Q: What does HSE06@PBE give for a sheet of Al4Se3S?
A: The computed direct band gap is 2.898 eV.

Task: estimate the PBE result for Li2Cu2NCl (Immm) (+1% biaxial strain in the (010) plane).
Answer: computed direct band gap 1.779 eV

Q: What does GW (G0W0 from PBE) give for cubic ordered AlAs0.25P0.75 (P-43m)?
A: The computed direct band gap is 1.924 eV.

Q: What does PBEsol give for trigonal Ga2AlP2As (P3m1) (at 4 GPa)?
A: The computed direct band gap is 1.642 eV.

Task: estimate the HSE06@PBE result for tetragonal CsInHf2O6 (P4/mmm) (at 3 GPa).
Answer: computed direct band gap 1.749 eV

Q: What does LDA give for orthorhombic In6P5As (C222) (remark: doubtful: the gap is so narrow that the bands may be crossed or inverted)?
A: The computed direct band gap is 0.068 eV.

Q: What does PBE give for monoclinic Y2Si2O7 (C2/m) (with the lattice vectors of Sc2Si2O7)?
A: The computed direct band gap is 5.322 eV.

Q: What does PBE give for Ba2SI2 (Ibam) (+3% uniaxial strain along [010], other dimensions held)?
A: The computed direct band gap is 2.753 eV.